DFT (r2SCAN) gives the (100) surface of NiS2 [Pnnm] (9.0 Å film) a mean distance to the nearest neighbour of 2.123 Å, a distance between the film's outermost nuclei of 8.396 Å and a shortest distance between two atoms of 2.037 Å.